TaCu5 in No. 123
functional: PET-OMat-S (machine-learned potential)
remark: without LO-TO splitting
top optical phonon: 236 cm-1

Nb4RhPt3 in No. 123
functional: PET-OMAD-S (machine-learned potential)
remark: without LO-TO splitting
top optical phonon: 225 cm-1

ordered Sr0.5Ca2.5Zn2 in No. 123
functional: GGA-PBEsol
remark: without LO-TO splitting
top optical phonon: 180 cm-1

BaTeSe2 in C2/c
functional: PET-OMat-S (machine-learned potential)
remark: without LO-TO splitting
top optical phonon: 210 cm-1

Y2Sc2AlN5 in No. 12
functional: GGA-PBEsol
remark: without LO-TO splitting
top optical phonon: 614 cm-1

TiCuSn4 in P4/mcc
functional: MACE-MPA-0 (machine-learned potential)
remark: without LO-TO splitting
top optical phonon: 254 cm-1

Fe7Ni2 in No. 164
functional: EAM (force field)
remark: without LO-TO splitting
top optical phonon: 369 cm-1

CoPt2Ni3 in No. 164
functional: EAM (force field)
remark: without LO-TO splitting
top optical phonon: 296 cm-1

Pt3CuAl6 in P3m1
functional: PET-OMAD-S (machine-learned potential)
remark: without LO-TO splitting
top optical phonon: 377 cm-1

Ag2PdSn in No. 187
functional: GGA-PBEsol
remark: without LO-TO splitting
top optical phonon: 192 cm-1

Pt3Pd2Ga in C2/m
functional: GGA-PBEsol
remark: without LO-TO splitting
top optical phonon: 246 cm-1

Fe2PtAl3 in No. 123
functional: GGA-PBEsol
remark: without LO-TO splitting
top optical phonon: 377 cm-1

YNi4Ga2Al in No. 166
functional: GGA-PBEsol
remark: without LO-TO splitting
top optical phonon: 404 cm-1

BiGaO3 in No. 148
functional: GGA-PBEsol
remark: doubtful: it relaxed to a cell whose proportions differ from the given one's by over 8%; without LO-TO splitting
top optical phonon: 678 cm-1

TiTa2NbMo4 in No. 166
functional: GGA-PBEsol
remark: without LO-TO splitting
top optical phonon: 265 cm-1

Ag9Cu in No. 47
functional: GGA-PBEsol
remark: without LO-TO splitting
top optical phonon: 182 cm-1

Zr2TiRuN4 in No. 11
functional: GGA-PBEsol
remark: without LO-TO splitting
top optical phonon: 638 cm-1

BaAgCuSb2 in No. 129
functional: PET-OMat-S (machine-learned potential)
remark: without LO-TO splitting
top optical phonon: 163 cm-1

Ba2Zn in No. 140
functional: SevenNet-l3i5 (machine-learned potential)
remark: without LO-TO splitting
top optical phonon: 104 cm-1

K2PdF3Br in No. 38
functional: GGA-PBEsol
remark: without LO-TO splitting
top optical phonon: 513 cm-1

Au5Ga2Ge2 in C2/m
functional: PET-OMAD-S (machine-learned potential)
remark: without LO-TO splitting
top optical phonon: 213 cm-1

K2AgNiBr6 in No. 148
functional: SevenNet-0 (machine-learned potential)
remark: without LO-TO splitting
top optical phonon: 187 cm-1

WPt5 in No. 155
functional: PET-MAD-S 1.6 (machine-learned potential)
remark: without LO-TO splitting
top optical phonon: 185 cm-1

Fe3Ir in No. 59
functional: GGA-PBEsol
remark: doubtful; without LO-TO splitting
top optical phonon: 324 cm-1

ordered AlP0.25As0.25Sb0.5 in No. 8
functional: MACE-MPA-0 (machine-learned potential)
remark: without LO-TO splitting
top optical phonon: 383 cm-1

AgCu3 in Imma
functional: EAM (force field)
remark: without LO-TO splitting
top optical phonon: 242 cm-1

Rh3NiAl6 in P3m1
functional: GGA-PBEsol
remark: without LO-TO splitting
top optical phonon: 383 cm-1

LiMgInO3 in No. 44
functional: SevenNet-0+D3(BJ) (machine-learned potential)
remark: without LO-TO splitting
top optical phonon: 551 cm-1

Ba2Rh2Zn in No. 166
functional: MACE-MPA-0 (machine-learned potential)
remark: without LO-TO splitting
top optical phonon: 204 cm-1

TiNb2B2 in No. 127
functional: GGA-PBEsol
remark: without LO-TO splitting
top optical phonon: 698 cm-1

RhPt2Ga2 in No. 164
functional: PET-OMat-S (machine-learned potential)
remark: without LO-TO splitting
top optical phonon: 219 cm-1

ordered Hf0.2Ti0.8C in No. 12
functional: PET-OMat-S (machine-learned potential)
remark: without LO-TO splitting
top optical phonon: 688 cm-1